Compound  Symmetry  Case  Theory  Remark  Result
SiC  F-43m  O on C's site at the C core of the 30° Shockley partial, Burgers vector 1/6⟨112⟩, line along ⟨110⟩, glide plane (111), core structure: glide set, with its core atoms paired along the line, one defect per 12.3 Å of line  DFT-r2SCAN  this method missed its lab check in Si  defect–dislocation interaction energy at EF = Eg/2 above the VBM, attraction counted as positive, charge +1 at the core and +2 in bulk 2.95 eV; Eb to the dislocation (q = +1, Eb > 0 attractive) 3.52 eV; Eb to the dislocation (q = 0, Eb > 0 attractive) 4.22 eV
GaAs  F-43m  N substituting for As at the As-core 60° perfect dislocation, Burgers vector 1/2⟨110⟩, line along ⟨110⟩, glide plane (111), core structure: glide set, with a 5/7 ring and a single period, one defect per 16.0 Å of line  HSE06 on r²SCAN geometries  the same calculation in r2SCAN missed its lab check in Si  Eb to the dislocation (q = 0, Eb > 0 attractive) 1.14 eV
Ge  Fd-3m  Au dopant on the Ge lattice site at the Shockley partial with 30° between its line and Burgers vector, Burgers vector 1/6⟨112⟩, line along ⟨110⟩, glide plane (111), core structure: glide set, with its core atoms paired along the line, one defect per 16.1 Å of line  dielectric-dependent r²SCAN hybrid on r²SCAN geometries  the same calculation in r2SCAN missed its lab check in Si; an electronic state is unsure  Eb to the dislocation (q = -1, Eb > 0 attractive) 1.38 eV